When trigonal NbZrCN [P3m1] is calculated with SevenNet-l3i5 (machine-learned potential), the elastic constant C44 is 142.5 GPa. When tetragonal Rb<sub>5</sub>Ca<sub>2</sub>As<sub>3</sub> [I4/mmm] is calculated with PET-MAD-S 1.6+D3(BJ) (machine-learned potential), the elastic constant C44 is 11.86 GPa, the Poisson's ratio (Hill average) is 0.235, the longitudinal speed of sound in a polycrystal is 3.468 km/s, the transverse speed of sound in a polycrystal is 2.041 km/s and the elastic Debye temperature is 205.3 K. When trigonal HgZnSe<sub>2</sub> [P3m1] is calculated with PET-OMAD-S (machine-learned potential), the elastic constant C44 is 17.67 GPa, the Poisson's ratio (Hill average) is 0.345, the longitudinal speed of sound in a polycrystal is 3.410 km/s, the transverse speed of sound in a polycrystal is 1.661 km/s and the elastic Debye temperature is 188.9 K. We ran PET-OMat-S (machine-learned potential) on rhombohedral Mn<sub>2</sub>SeTe [R3m] (remark: not the ground state) and found that its elastic constant C44 is 9.67 GPa.